{"formula": "hcp Ru asymmetric 70° GB (10 -6 -4 1)/(8 -6 -2 -9) with interstitial H", "case": "site ranked 3 of 112 from the most stable by a learned potential, 0.99 solute atoms per nm²", "xc": "DFT (PBEsol)", "remark": "not checked against measurements", "ΔE_seg (reference: solute at its most stable site in bulk Ru, negative = favourable) [eV]": -0.36}